rutile TiO2 with 1 Si for Ti in 8 formula units, (101) film clamped to the lattice of SnO2, space group P1 by LDA (remark: not checked against measurements) -> computed band-gap energy 2.13 eV
a 3-layer stack of H-MoTe2 in AbA BcB AbA stacking, sites lettered from the bottom, anions in capitals by rev-vdW-DF2 (remark: not checked against measurements) -> computed band-gap energy 0.90 eV
t-ZrO₂:Ca (P42/nmc) with 3.12% Ca on the cation sublattice and 1.56% charge-compensating V_O on the O sublattice, coherent with the (111) plane of the polar phase at -2% biaxial strain, in its own most stable orientation, one SQS supercell (Zr₃₁CaO₆₃) by HSE06 on r²SCAN+rVV10 geometries (remark: not checked against measurements) -> computed band-gap energy (counting any defect levels) 5.62 eV
Cd-doped polar orthorhombic Hf₀.₅Zr₀.₅O₂ (Pca2₁) with Cd on 6.25% of cation sites and charge-compensating vacancies on 3.12% of O sites, no applied stress, one SQS realization with cell contents Hf₁₅Zr₁₅Cd₂O₆₂ by HSE06 on r²SCAN+rVV10 geometries (remark: not checked against measurements) -> computed band-gap energy (counting any defect levels) 4.64 eV
zb-AlN:In with In on 25% of cation sites, no applied stress, one SQS realization with cell contents Al₃₆In₁₂N₄₈ by PBEsol (remark: the same calculation in HSE06 missed its lab check) -> computed band-gap energy (counting any defect levels) 2.21 eV
wurtzite AlN doped with Ge (12.5% of cation sites), charge-compensated by cation vacancies (4.17% of cation sites), cell relaxed to zero stress, single Al₄₀Ge₆N₄₈ SQS, lowest-energy polarization inversion path found with no imposed uniformity, 48 f.u. by HSE06 on r²SCAN+rVV10 geometries -> computed band-gap energy (at the transition state) 3.61 eV
layered hexagonal phase of GaN containing calcium at 4.17% and zirconium at 4.17% of the cation sites, constrained to stay flat, no applied stress, one SQS realization with cell contents Ga₄₄Ca₂Zr₂N₄₈ by r²SCAN+rVV10 (remark: the same calculation in HSE06 missed its lab check) -> computed band-gap energy (counting any defect levels) 1.80 eV
SrTiO₃ (perovskite, 8 f.u.) with Ga-for-Ti substitution (×1) and interstitial H (×1), unstressed, most stable arrangement identified, Pm space group by HSE06 on r²SCAN+rVV10 geometries (remark: not checked against measurements; its symmetry isn't settled) -> computed band-gap energy 3.42 eV
anatase TiO2 with 2 Al for Ti and 1 O vacancy in 8 formula units, lowest arrangement found, (001) film at +2% biaxial strain, space group P-1 by PBEsol (remark: not checked against measurements) -> computed band-gap energy 2.80 eV
monoclinic (P21/c) Hf₀.₅Zr₀.₅O₂ with Y on 6.25% and Ge on 3.12% of cation sites and compensating vacancies on 1.56% of O sites, no applied stress, one SQS realization with cell contents Zr₁₅Hf₁₄Y₂GeO₆₃ by r²SCAN+rVV10 (remark: not checked against measurements) -> computed band-gap energy (counting any defect levels) 4.20 eV
ZrO₂:Be (6.25 cat%) in the monoclinic P21/c phase with compensating V_O on 3.12% of sites, no applied stress, one SQS realization with cell contents Zr₃₀Be₂O₆₂ by HSE06 on r²SCAN+rVV10 geometries (remark: not checked against measurements) -> computed band-gap energy (counting any defect levels) 5.24 eV
zinc blende AlN with Mg on 12.5% of the cation sites and Sn on 12.5% of the cation sites, stress-free, one quasi-random Al36Mg6Sn6N48 cell by r²SCAN+rVV10 (remark: the same calculation in HSE06 missed its lab check) -> computed band-gap energy (counting any defect levels) 2.38 eV